DFT results

Calculations on interstitial Ga in β-Ga2O3 in C2/m (net spin 0 μB at charge +3 and 1 μB at charge +2) with HSE06 + one-dimensional multiphonon theory (remark: one charge is never the lowest (negative U); from an extrapolated curve; such values missed their lab check badly, and real capture can be far faster) yield a direct multiphonon capture cross-section at 150 K (electron capture at charge +3) of 4.4e-14 cm².